{"compound": "K2Zr3OF12", "space_group": "R-3m", "method": "DFT-r2SCAN", "Bader partial charge averaged over K sites [e]": 0.92, "Bader partial charge averaged over Zr sites [e]": 2.86, "Bader partial charge averaged over O sites [e]": -1.28, "Bader partial charge averaged over F sites [e]": -0.76}